First-principles data

With SevenNet-l3i5 (machine-learned potential), we obtain for Sn2SiGe3 (Cm) a lowest Γ-point phonon frequency excluding acoustic modes (imaginary reported as negative) of 64.81 cm^-1.

With MACE-MPA-0 (machine-learned potential), we obtain for AgCuNiSn (F-43m) a lowest Γ-point phonon frequency excluding acoustic modes (imaginary reported as negative) of 114.3 cm^-1.

With r2SCAN+D3(BJ), we obtain for zinc silicon nitride (P3m1) a lowest Γ-point phonon frequency excluding acoustic modes (imaginary reported as negative) of 172.7 cm^-1.

Calculations on MnFe2Co (P4mm) with PBEsol yield a lowest Γ-point phonon frequency excluding acoustic modes (imaginary reported as negative) of 203.8 cm^-1.